r²SCAN+rVV10 with HSE06 band edges predicts that monolayer PbI2 on Rh(100) (remark: the sheet didn't stay whole; this method failed a lab check: a barrier's change between two contacts, against spectra) has a Φ_Bp of 1.29 eV.
r²SCAN+rVV10 with HSE06 band edges predicts that zirconium nitride (100)/monolayer bismuth oxychloride (remark: this method failed a lab check: a barrier's change between two contacts, against spectra) has a Φ_Bp of 4.30 eV.
r²SCAN with HSE06 band edges gives a film of Hf3Nb on a-ZrO2 (remark: a learned potential made the glass; doubtful) a Φ_Bp of 4.22 eV.
r²SCAN with hybrid band edges predicts that the a-Al0.6Si0.4O0.38N0.88/gallium nitride heterojunction (remark: a learned potential made the glass) has a valence band discontinuity (barrier for holes) of -0.0760 eV.